crystal  case  theory  remark  result
neutral Li atom interacting with a neutral Sc atom in vacuum  CM-frame energies, classical scattering off the repulsive wall of the lowest electronic state found  scalar-relativistic ωB97M-V  not checked against measurements  transport cross section at 100 eV 1.66 Å²; transport cross section at 300 eV 0.759 Å²; transport cross section at 1000 eV 0.292 Å²; transport cross section at 3000 eV 0.0999 Å²
an isolated pair of neutral Ru and Te atoms  lowest electronic state found, classical scattering by the repulsive part of the potential, by centre-of-mass energy  scalar-relativistic LDA  not checked against measurements  transport cross section at 100 eV 5.29 Å²; transport cross section at 300 eV 3.46 Å²; transport cross section at 1000 eV 1.93 Å²; transport cross section at 3000 eV 1.05 Å²
neutral C atom interacting with a neutral Rh atom in vacuum  CM-frame energies, classical scattering off the repulsive wall of the lowest electronic state found  scalar-relativistic r2SCAN  not checked against measurements  transport cross section at 100 eV 2.28 Å²; transport cross section at 300 eV 1.43 Å²; transport cross section at 1000 eV 0.695 Å²; transport cross section at 3000 eV 0.306 Å²
neutral Zr atom interacting with a neutral Au atom in vacuum  CM-frame energies, classical scattering off the repulsive wall of the lowest electronic state found  scalar-relativistic PBE0  not checked against measurements  transport cross section at 100 eV 5.14 Å²; transport cross section at 300 eV 3.39 Å²; transport cross section at 1000 eV 1.99 Å²; transport cross section at 3000 eV 1.11 Å²
an isolated pair of neutral V and Pt atoms  lowest electronic state found, classical scattering by the repulsive part of the potential, by centre-of-mass energy  scalar-relativistic MP2  not checked against measurements; less sure, as one determinant describes the pair poorly; far from CCSD(T), as second order isn't enough  transport cross section at 100 eV 4.06 Å²; transport cross section at 300 eV 2.69 Å²; transport cross section at 1000 eV 1.55 Å²; transport cross section at 3000 eV 0.847 Å²
neutral N atom interacting with a neutral Na atom in vacuum  CM-frame energies, classical scattering off the repulsive wall of the lowest electronic state found  scalar-relativistic CCSD(T)  not checked against measurements  transport cross section at 100 eV 1.61 Å²; transport cross section at 300 eV 0.829 Å²; transport cross section at 1000 eV 0.350 Å²; transport cross section at 3000 eV 0.123 Å²
isolated B⁰–B⁰ atom pair  CM-frame energies, classical scattering off the repulsive wall of the lowest electronic state found  scalar-relativistic LDA  not checked against measurements  transport cross section at 100 eV 0.935 Å²; transport cross section at 300 eV 0.397 Å²; transport cross section at 1000 eV 0.135 Å²; transport cross section at 3000 eV 0.0383 Å²
neutral In atom interacting with a neutral Sn atom in vacuum  CM-frame energies, classical scattering off the repulsive wall of the lowest electronic state found  scalar-relativistic MP2  not checked against measurements; less sure, as one determinant describes the pair poorly  transport cross section at 300 eV 3.58 Å²